DFT results

Q: What does one-shot HSE06 on r2SCAN+rVV10 orbitals and geometries give for the 6-cation-layer rutile (P42/mnm) TiO2(110) slab in vacuum ((2×1) surface supercell, unpassivated, 1 Zn_Ti + 1 V_O per 38 Å², dopants in the top cation layer) (remark: not checked against measurements)?
A: The solution energy (taking up wurtzite ZnO and giving off rutile TiO2) is 1.321 eV per Zn.